{"compound": "AgIn", "space_group": "P-6m2", "system": "on the lattice of AgAl", "method": "PBEsol", "mean nearest-neighbour (NN) spacing [Å]": 2.753, "average of the 12 shortest interatomic distances from the In site [Å]": 2.845}
{"compound": "TaVSn2S6TeSe", "space_group": "P3m1, trigonal", "system": "(0001)-plane biaxial strain: +2.4%, cell clamped out of plane", "method": "rVV10", "mean nearest-neighbour (NN) spacing [Å]": 2.592, "shortest S–X distance (X in the first shell) [Å]": 2.387, "longest S–X distance (X = first-shell neighbor) [Å]": 2.623}
{"compound": "ordered Zr0.5Ti0.5Cl4", "space_group": "P2, monoclinic", "system": "fixed HfZrCl8 cell", "method": "PBE+D3(BJ)", "mean nearest-neighbour (NN) spacing [Å]": 2.332, "average of the 6 shortest interatomic distances from the Ti site [Å]": 2.385}
{"compound": "BaCaSn2O6", "space_group": "P4/mmm, tetragonal", "system": "fixed BaCaTi2O6 cell", "method": "PBEsol", "mean nearest-neighbour (NN) spacing [Å]": 2.102, "average of the 6 shortest interatomic distances from the Sn site [Å]": 1.953}